Calculated properties

| Crystal | Symmetry | Method | Remark | Magnetic moment [Bohr magnetons per atom] |
|---|---|---|---|---|
| CuUNS | P4/nmm, #129 | r2SCAN | the magnetic order is undecided | 0.00 |
| CsAlTiO4 | F-43m, #216 | r2SCAN | - | 0.00 |
| Fe5Pd2O12 | P-1 | r2SCAN+U | - | 0.32 |
| KRhF4 | C2/c, #15 | r2SCAN | - | 0.00 |
| CsIr2As2 | I4/mmm, #139 | r2SCAN | - | 0.00 |
| Sc3Ni20B6 | Fm-3m, #225 | r2SCAN | - | 0.00 |
| Na3Tl | Pm-3n | r2SCAN | - | 0.00 |
| Ra2BiI | Fd-3m, #227 | r2SCAN+rVV10 | - | 0.00 |
| FeSn2F6 | P1 | r2SCAN+U | the magnetic order is undecided | 0.00 |
| AsF3 | Pna21 | r2SCAN+D4 | - | 0.00 |
| Mg2Ni3O5 | C2/m | r2SCAN | - | 0.00 |
| Cu3Au-type PdCu3 | - | r2SCAN | - | 0.00 |
| CdAu2F8 | P422 | r2SCAN | - | 0.00 |
| CaMnSi | P4/nmm, #129 | PBE | - | 0.00 |
| Bi(BF4)F2 | P-42m, #111 | r2SCAN | - | 0.00 |
| MgF2 | Im-3m, #229 | PBE | - | 0.00 |
| BeHAsO4·H2O | P1 | r2SCAN+rVV10 | - | 0.00 |
| MnGa2 | P4/mmm, #123 | r2SCAN | - | 0.00 |
| K2InIO6 | Fm-3m | PBE | - | 0.00 |
| Cs2MgI3Br | Immm, #71 | r2SCAN | - | 0.00 |
| Ba2CdAs2 | Cmc21, #36 | HSE06 | - | 0.00 |
| K3NaMnO3I2 | C2/m, #12 | r2SCAN+rVV10 | - | 0.00 |
| LiTi2V2O6 | C2/m, #12 | HSE06 | - | 0.00 |
| NaBC | P63/mmc | r2SCAN+rVV10 | - | 0.00 |
| Hf3Ni3Pb2Bi | Imm2, #44 | r2SCAN | - | 0.00 |
| Zr2O3 | P-4m2, #115 | PBE | - | 0.00 |
| SrAs2O6 | P-31m, #162 | r2SCAN | - | 0.00 |
| LiAu3Sn4 | P63mc, #186 | r2SCAN | - | 0.00 |
| Li2MnBi2 | Ibam | r2SCAN | - | 0.00 |
| K2Fe(SO4)F2 | P21/m | r2SCAN+U | - | 0.00 |
| CuNi2O3 | C2/m | r2SCAN+U | - | 0.00 |
| Fe7As | I4/mmm | r2SCAN | - | 2.33 |